First-principles data

HISS+SOC gives cubic RhRb<sub>3</sub>H<sub>6</sub> [Fm-3m] a calculated direct gap E<sub>g</sub>,dir of 5.175 eV.
MACE-MPA-0 (machine-learned potential) predicts that cubic AlGaY<sub>2</sub> [Fm-3m] has an incompressibility of 65 GPa.
DFT-PBEsol gives trigonal Ta<sub>2</sub>SrBa<sub>3</sub>O<sub>9</sub> [P-3m1] (+2% biaxial strain in the (0001) plane) a lowest zone-centre optic mode frequency (negative when imaginary) of -108.3 cm^-1, an orientationally averaged electronic relative permittivity ε<sub>r</sub>,∞ of 4.501, a zero-frequency electronic refractive index (directional average) of 2.122 and a Δn (n<sub>e</sub> − n<sub>o</sub>) of -0.066.
mBJ gives CdZn2S3 [I-4m2] (-1.5% biaxial strain in the (001) plane) a calculated bandgap of 3.14 eV.
hybrid DFT (HSE06) gives monoclinic Sn<sub>2</sub>AgCuSc<sub>2</sub>S<sub>6</sub> [Cm] a calculated bandgap of 1.59 eV.
MS1 predicts that trigonal SnSiC [P-3m1] has a volume per atom of 18.0 Å³ per atom.
r2SCANh predicts that rutile SnO<sub>2</sub> has a calculated direct gap E<sub>g</sub>,dir of 2.628 eV. As measured, it has a band gap of 3.6 eV (bulk).
DD-r2SCANH predicts that SrHOBr [P63mc] (on the lattice of SrHOCl) has a calculated direct gap E<sub>g</sub>,dir of 7.888 eV.
LAK predicts that hexagonal FeMn<sub>5</sub> [P-62m] (+3.38% shear strain between [11-20] and [1-100]) has a calculated bandgap of 0.00 eV.
SevenNet-l3i5 (machine-learned potential) gives rhombohedral Hf<sub>2</sub>CS [R3m] an incompressibility of 182 GPa.
HISS gives Hf2GeAs3 [P-4m2] a calculated bandgap of 0.00 eV.
r2SCAN+SOC gives tetragonal CuTaGe<sub>2</sub> [P4/nmm] a formation energy of -0.15 eV per atom.